Calculated properties

When Sn₂GaFe₃ in P6/mmm is calculated with r2SCAN meta-GGA, the largest single-site spin moment (m_max) is 2.522 μB.

When an Al_Rh⁰ center in AlCoRhRu in P3m1 (supercell size: 36 atoms) is calculated with HSE06 hybrid DFT, the largest single-site spin moment (m_max) is 2.413 μB.

We ran r2SCAN meta-GGA on the (1 0 0) FeMnCaSi₂ surface in I-4m2 (3.8-Å-thick slab) and found that its largest single-site spin moment (m_max) is 3.619 μB.

We ran DFT-LDA on ZnCuF₅ in C2/c (remark: not the ground state) and found that its largest single-site spin moment (m_max) is 0.000 μB.